Simulation summary

* tetragonal Ag<sub>4</sub>CuAuBi<sub>2</sub>Te<sub>8</sub> in I-4m2: r²SCAN calculated band gap 0.00 eV
* orthorhombic intermetallic Ce<sub>2</sub>PdPt<sub>5</sub>Al<sub>4</sub> in Cmmm, in the Ca<sub>2</sub>PdPt<sub>5</sub>Al<sub>4</sub> lattice: PBEsol calculated band gap 0.00 eV